low quartz (silica), Mg–S complex (Mg_Si–S_O), q = -1, S = 1/2, approximately C1 symmetry by hybrid DFT (HSE06) -> N↑ − N↓ summed over all Mg atoms 0.00 electrons, N↑ − N↓ summed over all O atoms 0.20 electrons, N↑ − N↓ summed over all S atoms 0.78 electrons, N↑ − N↓ summed over all Si atoms 0.02 electrons
chd adsorbed on Rh(111) precovered with 1.9 (MeCp) per nm², 1.57 nm² cell, chd: 1,3-cyclohexadiene by rev-vdW-DF2 (remark: this method missed its lab check on clean surfaces) -> adsorption energy (negative values indicate binding) -2.15 eV
bulk BP (F-43m) in which S substitutes for 3.12% of the P (N_S = 1.3×10²¹ cm⁻³), periodic neutral impurities, r2SCAN lattice of the undoped host, spin-orbit coupling neglected by TASK on r2SCAN geometries (remark: not checked against measurements) -> εF − εc for rigid undoped-host bands at matched electron concentration 0.318 eV, Fermi-level density of states N(EF) for the same number of electrons in rigid host bands 6.4e+21 per eV per cm³
reaction Si2H6* → 2 SiH3* on Si-terminated CoSi2(111) precovered with 1.3 iPr-amd per nm², 1.49 nm² cell, iPr-amd: N,N'-diisopropylacetamidinate by optB88-vdW//rev-vdW-DF2 (remark: not checked against measurements) -> reaction energy with each species adsorbed separately -0.94 eV